Computed values

Q: What does DFT-r2SCAN give for a (10-12)-oriented hexagonal YbCuSi surface [P6_3/mmc] (terminated by CuSi over 2 Yb)?
A: The outer atoms move out from slab middle (Si) is -0.57 Å and the outer atoms move out from slab middle (Cu) is -0.94 Å.

Task: estimate the DFT-r2SCAN result for a (1 0 0)-oriented triclinic Cu4P3Se4 surface [P-1] (terminated by Cu over P).
Answer: outer atoms move out from slab middle (Cu) -1.01 Å

Task: estimate the DFT-r2SCAN result for a (0 0 1)-oriented orthorhombic EuBi2S4 surface [Pnma] (terminated by S over BiS).
Answer: outer atoms move out from slab middle (S) -0.18 Å

Q: What does r2SCAN+rVV10 give for the (011) surface of Sn(SCN)F [Pnma] (ending in Sn over NF)?
A: The outer atoms move out from slab middle (Sn) is -0.23 Å.

Q: What does r2SCAN+rVV10 give for a (10-14)-oriented rhombohedral LuNb6Cl18 surface [R-3] (terminated by Cl over Cl, Cl, Cl, Nb and Cl)?
A: The outer atoms move out from slab middle (Cl) is -0.01 Å.

Q: What does DFT-r2SCAN give for a (1 0 0)-oriented orthorhombic Ti5Ge4 surface [Pnma] (terminated by Ge over 2 Ti and 2 Ti)?
A: The outer atoms move out from slab middle (Ge) is 0.08 Å.

Task: estimate the DFT-r2SCAN result for a (1 1 0)-oriented orthorhombic Dy2NiSn6 surface [Cmmm] (terminated by Sn over Dy).
Answer: outer atoms move out from slab middle (Sn) -0.06 Å

Q: What does r2SCAN+rVV10 give for the (110) surface of C8H8DyNO9 [P-1] (ending in O over 3 H)?
A: The outer atoms move out from slab middle (O) is -0.32 Å.

Task: estimate the DFT-r2SCAN result for the (010) surface of Ni3Pt [Pmmm] (ending in half a plane of Ni over NiPt).
Answer: outer atoms move out from slab middle (Ni) -0.15 Å

Q: What does r2SCAN+rVV10 give for the (100) surface of BaBAsS4 [Pnma] (ending in S over BAs, 2 S and S)?
A: The outer atoms move out from slab middle (S) is -0.10 Å.

Q: What does DFT-r2SCAN give for the (10-10) surface of PrAuSn [P63/mmc] (ending in half a plane of Pr over AuSn)?
A: The outer atoms move out from slab middle (Pr) is -0.48 Å.

Q: What does r2SCAN+rVV10 give for a (1 0 -1)-oriented monoclinic HgAs2 surface [C2/m] (terminated by a half layer of Hg over As)?
A: The outer atoms move out from slab middle (Hg) is -0.07 Å.

Task: estimate the DFT-r2SCAN result for a (1 1 0)-oriented wurtz-stannite Cu2FeSiS4 surface (terminated by FeS over CuS).
Answer: outer atoms move out from slab middle (S) 0.11 Å and outer atoms move out from slab middle (Fe) -0.65 Å

Task: estimate the DFT-r2SCAN result for a (10-10)-oriented hexagonal NiTa3S6 surface [P6_322] (terminated by a half layer of Ta2S4 over NiTa2S4).
Answer: outer atoms move out from slab middle (Ta) -0.32 Å

Task: estimate the DFT-r2SCAN result for a (1 0 0)-oriented A15 Zr3Sn surface (terminated by a half layer of Zr over Zr2Sn).
Answer: outer atoms move out from slab middle (Zr) -0.12 Å

Q: What does r2SCAN+rVV10 give for a (0 0 1)-oriented alpha-vanadium pentoxide surface [Pmmn] (terminated by O over V)?
A: The outer atoms move out from slab middle (O) is 0.04 Å.

Q: What does DFT-r2SCAN give for a (2 0 1)-oriented tetragonal Y3ZrZn4 surface [P4/mmm] (terminated by a half layer of Y over Zn, Y, Zn and Zr)?
A: The outer atoms move out from slab middle (Y) is -0.11 Å.

Q: What does DFT-r2SCAN give for a (1 0 -1)-oriented monoclinic Sc6GeTe3Se2 surface [C2/m] (terminated by Sc over 2 Sc)?
A: The outer atoms move out from slab middle (Sc) is -0.41 Å.

Task: estimate the DFT-r2SCAN result for a (10-10)-oriented trigonal MoAl5 surface [P321] (terminated by Mo3Al17 over Mo4Al16).
Answer: outer atoms move out from slab middle (Mo) -0.21 Å

Q: What does DFT-r2SCAN give for a (1 0 1)-oriented orthorhombic Mg5CrRh6 surface [Immm] (terminated by a half layer of Rh over 2 Mg, 2 Rh and MgCr)?
A: The outer atoms move out from slab middle (Rh) is -0.30 Å.

Task: estimate the DFT-r2SCAN result for a (0 0 1)-oriented orthorhombic Ir4ZnB3 surface [Pmmm] (terminated by a half layer of Zn over Ir, B and Ir).
Answer: outer atoms move out from slab middle (Zn) -0.28 Å

Task: estimate the r2SCAN+rVV10 result for the (100) surface of C40H26K2O8 [C2/c] (ending in half a plane of KH over O).
Answer: outer atoms move out from slab middle (K) -0.51 Å and outer atoms move out from slab middle (H) -0.12 Å

Task: estimate the r2SCAN+rVV10 result for the (01-13) surface of 1T-VS2 [P-3m1] (ending in S over V).
Answer: outer atoms move out from slab middle (S) -0.01 Å

Q: What does DFT-r2SCAN give for a (1 0 1)-oriented tetragonal CaAl4 surface [I4/mmm] (terminated by a half layer of Ca over Al)?
A: The outer atoms move out from slab middle (Ca) is -0.44 Å.